DFT results

Calculations on Zr2Zn3Ga [R-3m] with DFT (r2SCAN) yield a calculated energy gap of 0.00 eV.